Simulation summary

At the r2SCAN+SOC level, FePt9Sn2 in P4/mmm shows an orbital magnetic moment of iron with spins along the a axis of 0.048 μB and a m_orb(Fe) for M ∥ b of 0.052 μB. At the r2SCAN+SOC level, Ni5MnSb in P4/mmm shows an orbital moment of Mn for c-axis magnetisation of 0.015 μB, an orbital moment of Sb for c-axis magnetisation of 0.005 μB, an orbital magnetic moment of manganese with spins along the a axis of 0.012 μB and an orbital magnetic moment of antimony with spins along the a axis of 0.002 μB. At the r2SCAN+SOC level, Pd2RhV in Pmmn shows an orbital moment of Rh for c-axis magnetisation of 0.023 μB and an orbital magnetic moment of rhodium with spins along the a axis of 0.030 μB. At the r2SCAN+SOC level, GaMnY2C in P4/mmm shows an orbital moment of Mn for c-axis magnetisation of 0.008 μB and an orbital magnetic moment of manganese with spins along the a axis of 0.003 μB. According to r2SCAN+SOC, Mn6ScGe6 in P6/mmm has an orbital moment of Mn for c-axis magnetisation of 0.022 μB and an orbital magnetic moment of manganese with spins along the a axis of 0.017 μB. At the r2SCAN+SOC level, tetragonal Fe2B shows an orbital moment of Fe for c-axis magnetisation of 0.062 μB, an orbital moment of B for c-axis magnetisation of -0.002 μB and an orbital magnetic moment of boron with spins along the a axis of -0.002 μB. At the r2SCAN+SOC level, MnLuSi in Pnma shows an orbital moment of Lu for c-axis magnetisation of -0.017 μB, an orbital moment of Mn for c-axis magnetisation of -0.001 μB and an orbital magnetic moment of manganese with spins along the a axis of 0.009 μB. At the r2SCAN+SOC level, MnAgKI4 in I-4 shows an orbital moment of Mn for c-axis magnetisation of 0.039 μB, an orbital moment of I for c-axis magnetisation of 0.001 μB, a local orbital moment on Mn with [1 0.80 0] as the spin quantisation axis of 0.018 μB and a local orbital moment on I with [1 0.80 0] as the spin quantisation axis of 0.002 μB.